At the HSE06 level, KPbVCl₆ (No. 149) shows a calculated band gap of 2.4 eV.

According to HSE06, D03 copper(I) antimonide has a calculated band gap of 0.0 eV.

According to HSE06, Hg₄TeSeS₂ (No. 121) has a calculated band gap of 0.0 eV.

At the HSE06 level, SrMgRu2O8 (P-3m1) shows a calculated band gap of 2.4 eV.

According to HSE06, RbRu₂O₈ (No. 166) has a calculated band gap of 0.0 eV.

At the r2SCAN level, CaSbF₅ (No. 15) shows a calculated band gap of 3.2 eV.

According to r2SCAN, Sc₂Zn₂Sn (No. 127) has a calculated band gap of 0.0 eV.

According to HSE06, C₁₇H₁₃N₃O (No. 2) has a calculated band gap of 3.1 eV.

At the r²SCAN+U level, TlSr₄Fe₂O₉ (No. 42) shows a calculated band gap of 0.0 eV.

According to r2SCAN, AcGa(PO4)2 (P-3) has a calculated band gap of 6.1 eV.

At the HSE06 level, BaPt(AsO₄)₂ (No. 12) shows a calculated band gap of 3.3 eV.

According to HSE06, Cs₃AuH₄ (No. 44) has a calculated band gap of 2.5 eV.

According to HSE06, Tb2DyYN4 (P2/m) (remark: 4f levels left out) has a calculated band gap of 0.9 eV.

At the r2SCAN level, In₂GaF₅ (No. 123) shows a calculated band gap of 3.1 eV.

According to HSE06, C₁₃H₉ClF₅N (No. 7) has a calculated band gap of 5.3 eV.

According to HSE06, Cs₄RbKBi₂ (No. 187) has a calculated band gap of 0.4 eV.